DFT results

Q: What does PBE give for CeHg3Cd2Zn (#42)?
A: The magnetization M is 0.00 μ_B/atom.